Computed values

the reaction BH3* → BH2* + H* on Mo(110) / r²SCAN+rVV10//rev-vdW-DF2 (remark: the same calculation in rev-vdW-DF2 missed its lab check) / forward activation barrier from the adsorbed reactant: 0.36 eV / apparent activation barrier, referenced to the gas-phase reactant: -2.82 eV